First-principles data

bare Ru(0001) versus hydroxylated rutile SnO2(110), with 4.7 terminal OH and 4.7 bridging OH per nm², initial uptake of tricarbonyl(2,3-dimethylbutadiene)ruthenium with no inhibitor, precursor at 10 Pa / transition-state theory on rev-vdW-DF2//r2SCAN+rVV10 (no better than guessing on published processes) (remark: this method missed its lab check on sticking probabilities; first steps on ideal surfaces, not a film's selectivity; this approach missed its lab check on selectivity; uptake on Ru(0001) may be too high) / log10 of the uptake rate on Ru(0001) over that on SnO2 (150 °C) 15.0 / log10 of the uptake rate on Ru(0001) over that on SnO2 (250 °C) 12.9 / log10 of the uptake rate on Ru(0001) over that on SnO2 (350 °C) 11.5